Calculations on Ru migration by the interstitial mechanism in monoclinic ZrO2 in P21/c (path: the lowest for long-range travel within one plane, charge +1) with DFT-PBEsol (remark: a rival form or path lies close; the supercell may bias an open shell's anisotropy; not checked against measurements) yield a lowest principal value of the saddle's elastic dipole less the ground state's orientation average (positive if it expands the crystal) of -6.0 eV, a middle principal value of the saddle's elastic dipole less the ground state's orientation average (positive if it expands the crystal) of 6.3 eV and a highest principal value of the saddle's elastic dipole less the ground state's orientation average (positive if it expands the crystal) of 12.3 eV.
With DFT-HSE06, we obtain for migration of the argon interstitial in diamond cubic Si (path: the lowest for long-range travel, charge 0) (remark: a rival form or path lies close; the same calculation in r2SCAN missed its lab check) a lowest principal value of the saddle's elastic dipole less the ground state's orientation average (positive if it expands the crystal) of -14.7 eV, a middle principal value of the saddle's elastic dipole less the ground state's orientation average (positive if it expands the crystal) of 7.2 eV and a highest principal value of the saddle's elastic dipole less the ground state's orientation average (positive if it expands the crystal) of 7.2 eV.
With DFT-r2SCAN, we obtain for migration of the phosphorus interstitial in wurtzite GaN (path: the lowest for long-range travel within one plane, charge +3) (remark: not checked against measurements) a lowest principal value of the saddle's elastic dipole less the ground state's orientation average (positive if it expands the crystal) of -16.1 eV, a middle principal value of the saddle's elastic dipole less the ground state's orientation average (positive if it expands the crystal) of 5.3 eV and a highest principal value of the saddle's elastic dipole less the ground state's orientation average (positive if it expands the crystal) of 18.9 eV.
With RPBE, we obtain for vacancy-assisted diffusion of substitutional sulfur on nitrogen sites in rocksalt TiN in Fm-3m (path: the lowest for long-range travel) (remark: a rival form or path lies close; not checked against measurements) a lowest principal value of the saddle's elastic dipole less the ground state's orientation average (positive if it expands the crystal) of -10.0 eV, a middle principal value of the saddle's elastic dipole less the ground state's orientation average (positive if it expands the crystal) of 0.2 eV and a highest principal value of the saddle's elastic dipole less the ground state's orientation average (positive if it expands the crystal) of 26.6 eV.
Calculations on vacancy-assisted diffusion of substitutional boron on gallium sites in zincblende GaAs (path: the lowest for long-range travel, charge -3) with DFT-PBEsol (remark: the same calculation in r2SCAN missed its lab check) yield a lowest principal value of the saddle's elastic dipole less the ground state's orientation average (positive if it expands the crystal) of 1.7 eV, a middle principal value of the saddle's elastic dipole less the ground state's orientation average (positive if it expands the crystal) of 2.3 eV and a highest principal value of the saddle's elastic dipole less the ground state's orientation average (positive if it expands the crystal) of 9.1 eV.
Calculations on migration of the magnesium interstitial in cubic Y₂O₃ (path: the lowest for long-range travel, charge +2) with DFT-r2SCAN (remark: a rival form or path lies close; not checked against measurements) yield a lowest principal value of the saddle's elastic dipole less the ground state's orientation average (positive if it expands the crystal) of -7.6 eV, a middle principal value of the saddle's elastic dipole less the ground state's orientation average (positive if it expands the crystal) of 2.2 eV and a highest principal value of the saddle's elastic dipole less the ground state's orientation average (positive if it expands the crystal) of 4.6 eV.
With RPBE, we obtain for vacancy-assisted diffusion of substitutional zinc on ruthenium sites in hcp Ru in P6₃/mmc (path: the lowest for long-range travel) (remark: a rival form or path lies close; the same calculation in PBEsol missed its lab check) a lowest principal value of the saddle's elastic dipole less the ground state's orientation average (positive if it expands the crystal) of -1.1 eV, a middle principal value of the saddle's elastic dipole less the ground state's orientation average (positive if it expands the crystal) of 0.2 eV and a highest principal value of the saddle's elastic dipole less the ground state's orientation average (positive if it expands the crystal) of 11.6 eV.
With DFT-r2SCAN, we obtain for migration of the lanthanum interstitial in orthorhombic Si₂N₂O in Cmc2₁ (path: the lowest for long-range travel along one line, charge +3) (remark: not checked against measurements) a lowest principal value of the saddle's elastic dipole less the ground state's orientation average (positive if it expands the crystal) of -9.8 eV, a middle principal value of the saddle's elastic dipole less the ground state's orientation average (positive if it expands the crystal) of -0.8 eV and a highest principal value of the saddle's elastic dipole less the ground state's orientation average (positive if it expands the crystal) of 10.3 eV.